Computed values

## C6* ring-to-chain transformation on the Al-terminated (100) surface of RuAl, chain-C6: a chain of bare carbon atoms, ring-C6: a ring of bare carbon atoms
harmonic transition-state theory on RPBE//rev-vdW-DF2 results
log₁₀ of the forward rate constant kf (s⁻¹) at 200 °C: 11.2
log₁₀ of the forward rate constant kf (s⁻¹) at 300 °C: 11.6
log₁₀ of the forward rate constant kf (s⁻¹) at 400 °C: 11.8
base-10 logarithm of the reverse reaction rate constant in s⁻¹ at 300 °C: -7.8

## the reaction Ru(C2H5)Cp(CO)2* → RuCp(CO)2* + C2H5* on Ru(0001) precovered with 7.5 H per nm², 1.59 nm² cell
harmonic transition-state theory on RPBE//rev-vdW-DF2 results
remark: may be too fast, as any rise to the separated fragments isn't counted
log₁₀ of the forward rate constant kf (s⁻¹) at 200 °C: 5.9
log₁₀ of the forward rate constant kf (s⁻¹) at 300 °C: 7.1
log₁₀ of the forward rate constant kf (s⁻¹) at 400 °C: 8.0
log10 γ (reaction probability per gas-phase collision with the surface, no blocking by the layer, 300 °C): -12.3

## bond scission of adsorbed SiH₂F₂ that gives SiHF₂* and H* on iridium (211)
harmonic transition-state theory on rev-vdW-DF2 results
remark: this method missed its lab check on barriers; it probably has a faster way to split; the saddle is mainly another motion than the bond's breaking
log₁₀ of the forward rate constant kf (s⁻¹) at 200 °C: 11.6
log₁₀ of the forward rate constant kf (s⁻¹) at 300 °C: 11.7
log₁₀ of the forward rate constant kf (s⁻¹) at 400 °C: 11.8
log10 of the reverse rate coefficient in s⁻¹ per surface site at 300 °C, for unit coverages of the reacting species: -3.9
base-10 logarithm of the reactive sticking coefficient at 300 °C: -0.9

## decomposition of chemisorbed or physisorbed TiH(NH)F to surface-bound Ti(NH)F and H on N/Ti-terminated TiN(100)
harmonic transition-state theory on r2SCAN+rVV10//rev-vdW-DF2 results
remark: the same calculation in rev-vdW-DF2 missed its lab check on barriers
log₁₀ of the forward rate constant kf (s⁻¹) at 200 °C: -1.7
log₁₀ of the forward rate constant kf (s⁻¹) at 300 °C: 0.9
log₁₀ of the forward rate constant kf (s⁻¹) at 400 °C: 2.7
log10 of the reverse rate coefficient in s⁻¹ per surface site at 300 °C, for unit coverages of the reacting species: 8.8

## COOH* → CO* + OH* on Si-terminated tetragonal MoSi₂(112)
harmonic transition-state theory on RPBE//rev-vdW-DF2 results
log₁₀ of the forward rate constant kf (s⁻¹) at 200 °C: 9.0
log₁₀ of the forward rate constant kf (s⁻¹) at 300 °C: 9.9
log₁₀ of the forward rate constant kf (s⁻¹) at 400 °C: 10.6
log10 of the reverse rate coefficient in s⁻¹ per surface site at 300 °C, for unit coverages of the reacting species: -0.1

## decomposition of adsorbed MoO((CH₃)₃CN) to adsorbed Mo((CH₃)₃CN) and adsorbed O on Mo(111)
harmonic transition-state theory on rev-vdW-DF2 results
remark: this method missed its lab check on barriers
log₁₀ of the forward rate constant kf (s⁻¹) at 200 °C: 0.4
log₁₀ of the forward rate constant kf (s⁻¹) at 300 °C: 2.6
log₁₀ of the forward rate constant kf (s⁻¹) at 400 °C: 4.2
log10 of the reverse rate coefficient in s⁻¹ per surface site at 300 °C, for unit coverages of the reacting species: 8.0

## breakdown of CHOH already adsorbed on rhodium (211) into CH* and OH*
harmonic transition-state theory on RPBE//rev-vdW-DF2 results
log₁₀ of the forward rate constant kf (s⁻¹) at 200 °C: -0.5
log₁₀ of the forward rate constant kf (s⁻¹) at 300 °C: 1.8
log₁₀ of the forward rate constant kf (s⁻¹) at 400 °C: 3.5
log10 of the reverse rate coefficient in s⁻¹ per surface site at 300 °C, for unit coverages of the reacting species: -3.5

## reaction CHCHC* → CHC* + CH* on Si/Ti-terminated C54-TiSi2(131) (axes a < b < c)
harmonic transition-state theory on r2SCAN+rVV10//rev-vdW-DF2 results
remark: the same calculation in rev-vdW-DF2 missed its lab check on barriers
log₁₀ of the forward rate constant kf (s⁻¹) at 200 °C: 0.9
log₁₀ of the forward rate constant kf (s⁻¹) at 300 °C: 3.1
log₁₀ of the forward rate constant kf (s⁻¹) at 400 °C: 4.6
log10 of the reverse rate coefficient in s⁻¹ per surface site at 300 °C, for unit coverages of the reacting species: 2.6

## formation of Al(N(CH₃)₂)2* and N(CH₃)₂* from Al(N(CH₃)₂)3* on the IrAl(110) slab with both Al and Ir in the terminating layer
harmonic transition-state theory on rev-vdW-DF2 results
remark: this method missed its lab check on barriers
log₁₀ of the forward rate constant kf (s⁻¹) at 200 °C: 3.8
log₁₀ of the forward rate constant kf (s⁻¹) at 300 °C: 5.2
log₁₀ of the forward rate constant kf (s⁻¹) at 400 °C: 6.3
log10 of the reverse rate coefficient in s⁻¹ per surface site at 300 °C, for unit coverages of the reacting species: 4.5
base-10 logarithm of the reactive sticking coefficient at 300 °C: 0.0

## Ta(HCl)(NH₂)Cl₃* → Ta(NH₂)Cl₃* + HCl* on the N-terminated ε-TaN(10-11) surface
harmonic transition-state theory on RPBE//rev-vdW-DF2 results
remark: freeing the products takes more than this barrier; no saddle, and the path may rise further; a reactant or product has no intact minimum
log₁₀ of the forward rate constant kf (s⁻¹) at 200 °C: 12.5
log₁₀ of the forward rate constant kf (s⁻¹) at 300 °C: 12.5
log₁₀ of the forward rate constant kf (s⁻¹) at 400 °C: 12.5

## decomposition of adsorbed SiIOC(CH₃)(CHC(CH₃)(O)) to adsorbed acetylacetonate and adsorbed SiI on the silicon-terminated (011) surface of IrSi (indexed with b < a < c), acac: acetylacetonate
harmonic transition-state theory on r2SCAN+rVV10//rev-vdW-DF2 results
remark: the same calculation in rev-vdW-DF2 missed its lab check on barriers; a much lower path may exist
log₁₀ of the forward rate constant kf (s⁻¹) at 200 °C: -1.5
log₁₀ of the forward rate constant kf (s⁻¹) at 300 °C: 1.3
log₁₀ of the forward rate constant kf (s⁻¹) at 400 °C: 3.2

## the reaction Mo(NH2)(CO)3* → Mo(NH)(CO)3* + H* on Mo/N-terminated β-Mo2N(001)
harmonic transition-state theory on r2SCAN+rVV10//rev-vdW-DF2 results
remark: the same calculation in rev-vdW-DF2 missed its lab check on barriers
log₁₀ of the forward rate constant kf (s⁻¹) at 200 °C: 2.6
log₁₀ of the forward rate constant kf (s⁻¹) at 300 °C: 4.5
log₁₀ of the forward rate constant kf (s⁻¹) at 400 °C: 5.8
log10 of the reverse rate coefficient in s⁻¹ per surface site at 300 °C, for unit coverages of the reacting species: 1.8

## reaction Co(tmeda)Cl* → CoCl* + tmeda* on Si-terminated CoSi2(111), tmeda: tetramethylethylenediamine
harmonic transition-state theory on optB88-vdW//rev-vdW-DF2 results
remark: the same calculation in rev-vdW-DF2 missed its lab check on barriers; only an estimate, as no saddle converged
log₁₀ of the forward rate constant kf (s⁻¹) at 200 °C: 10.6
log₁₀ of the forward rate constant kf (s⁻¹) at 300 °C: 11.0
log₁₀ of the forward rate constant kf (s⁻¹) at 400 °C: 11.3
log10 of the reverse rate coefficient in s⁻¹ per surface site at 300 °C, for unit coverages of the reacting species: 9.0

## the reaction Al(CH3CH(CH2)CH3)(acac)* → Al(CH3CH(CH2)CH3)* + acac* on Al/Co-terminated CoAl(110), acac: acetylacetonate
harmonic transition-state theory on optB88-vdW//rev-vdW-DF2 results
remark: the same calculation in rev-vdW-DF2 missed its lab check on barriers; the program warned about an electronic state; the saddle has no imaginary mode on a rigid slab; DFT didn't follow the whole path
log₁₀ of the forward rate constant kf (s⁻¹) at 200 °C: 3.9
log₁₀ of the forward rate constant kf (s⁻¹) at 300 °C: 5.6
log₁₀ of the forward rate constant kf (s⁻¹) at 400 °C: 6.8

## reaction RuCl₂(CO)₂* → RuCl₂(CO)* + CO* on Ru/Si-terminated CsCl-type RuSi(110)
harmonic transition-state theory on rev-vdW-DF2 results
remark: this method missed its lab check on barriers; further bonds break past the saddle
log₁₀ of the forward rate constant kf (s⁻¹) at 200 °C: 5.3
log₁₀ of the forward rate constant kf (s⁻¹) at 300 °C: 6.6
log₁₀ of the forward rate constant kf (s⁻¹) at 400 °C: 7.6
log10 of the reverse rate coefficient in s⁻¹ per surface site at 300 °C, for unit coverages of the reacting species: 6.1